r2SCAN run on orthorhombic Ca3Rh6As5 (Pmmn) finished: electronic DOS at the Fermi energy = 0.55 per eV per atom
r2SCAN run on monoclinic FeNiPt (C2) finished: electronic DOS at the Fermi energy = 0.62 per eV per atom